Simulation summary

- RbDyO2 [R-3m]: r2SCAN meta-GGA mean Bader charge (Rb) 0.81 e, mean Bader charge (Dy) 2.12 e, mean Bader charge (O) -1.46 e
- CuPtF₆ [Cc]: r2SCAN+U other spins edge below the valence band top 0.08 eV, other spins edge above the conduction band bottom 0.81 eV
- Zr₆RhTe₂ [P6̄2m]: r2SCAN meta-GGA states at the Fermi level per eV per atom of its element (Zr 4d) 0.77, states at the Fermi level per eV per atom of its element (Rh 4d) 0.25, states at the Fermi level per eV per atom of its element (Te 5s) 0.009, states at the Fermi level per eV per atom of its element (Te 5p) 0.040
- Y₂TeSeS [C2/m]: r2SCAN+rVV10 electrons per atom (filled shells, Y 4d) 1.8, electrons per atom (filled shells, Te 5s) 1.7, band centre from the valence band top (filled shells, Te 5s) -10.18 eV, electrons per atom (filled shells, Te 5p) 4.7, band centre from the valence band top (filled shells, Te 5p) -1.65 eV, electrons per atom (filled shells, Se 4p) 4.7